Simulation summary

| Compound | Space group | Case | Functional | Result |
|---|---|---|---|---|
| alpha-Ge3N4 | - | -1.2% uniaxial strain parallel to [11-20] | DFT-PBEsol | calculated band gap 2.27 eV |
| orthorhombic ordered Al0.6Ga0.4As | Imm2 | - | TM | enthalpy of formation -0.36 eV/atom |